According to DFT-r2SCAN, Bi6ScNb3O18 (P1, no. 1) has a rigidity modulus of 49.4 GPa, a tensile modulus of 120 GPa, a transverse contraction ratio of 0.21, a density of 7.91 g/cc, an incompressibility K of 68.0 GPa and a universal anisotropy factor AU of 0.32.
At the DFT-r2SCAN level, Mg2RhCu2 (R-3m, no. 166) shows a rigidity modulus of 34.8 GPa, a tensile modulus of 93.8 GPa, a transverse contraction ratio of 0.35, a density of 6.49 g/cc, an incompressibility K of 102 GPa and a universal anisotropy factor AU of 6.1.
According to r2SCAN+rVV10, C10H8Cl2MnN2 (Pban, no. 50) has a rigidity modulus of 8.8 GPa, a tensile modulus of 23.9 GPa, a transverse contraction ratio of 0.35, a density of 1.88 g/cc, an incompressibility K of 21.4 GPa and a universal anisotropy factor AU of 19.
At the DFT-r2SCAN level, Ta4Ru5Zn (P4/mmm, no. 123) shows a rigidity modulus of 72.5 GPa, a tensile modulus of 198 GPa, a transverse contraction ratio of 0.37, a density of 14 g/cc, an incompressibility K of 245 GPa and a universal anisotropy factor AU of 1.3.
According to r2SCAN+rVV10, Y5GaS9 (P-1) has a rigidity modulus of 28.5 GPa, a tensile modulus of 72.4 GPa, a transverse contraction ratio of 0.27, a density of 3.52 g/cc, an incompressibility K of 51.9 GPa and a universal anisotropy factor AU of 0.35.
At the DFT-r2SCAN level, Ta4C3 (C2/m) shows a rigidity modulus of 159 GPa, a tensile modulus of 405 GPa, a transverse contraction ratio of 0.27, a density of 14.6 g/cc, an incompressibility K of 292 GPa and a universal anisotropy factor AU of 0.12.
According to DFT-r2SCAN, CaLaPt2Zn4 (Amm2) has a rigidity modulus of 22.1 GPa, a tensile modulus of 59.6 GPa, a transverse contraction ratio of 0.35, a density of 8.83 g/cc, an incompressibility K of 55.1 GPa and a universal anisotropy factor AU of 4.3.
At the DFT-r2SCAN level, Rh2In5 (C2/m) shows a rigidity modulus of 33.5 GPa, a tensile modulus of 89.9 GPa, a transverse contraction ratio of 0.34, a density of 9.10 g/cc, an incompressibility K of 94.5 GPa and a universal anisotropy factor AU of 1.9.
At the DFT-r2SCAN level, Pr2Mn3Cu9P7 (P-6, no. 174) shows a rigidity modulus of 58.9 GPa, a tensile modulus of 151 GPa, a transverse contraction ratio of 0.28, a density of 6.68 g/cc, an incompressibility K of 115 GPa and a universal anisotropy factor AU of 0.05.
At the DFT-r2SCAN level, CrRhPt14 (P4/mmm, no. 123) shows a rigidity modulus of 77.1 GPa, a tensile modulus of 210 GPa, a transverse contraction ratio of 0.36, a density of 19.8 g/cc, an incompressibility K of 258 GPa and a universal anisotropy factor AU of 0.16.
At the DFT-r2SCAN level, CuSnAsS4 (Imma, no. 74) shows a rigidity modulus of 34.6 GPa, a tensile modulus of 90.4 GPa, a transverse contraction ratio of 0.31, a density of 4.52 g/cc, an incompressibility K of 78.2 GPa and a universal anisotropy factor AU of 0.27.
At the DFT-r2SCAN level, Mn3Te4 (C2/m, no. 12) shows a rigidity modulus of 16.3 GPa, a tensile modulus of 43.8 GPa, a transverse contraction ratio of 0.34, a density of 6.09 g/cc, an incompressibility K of 46.0 GPa and a universal anisotropy factor AU of 0.24.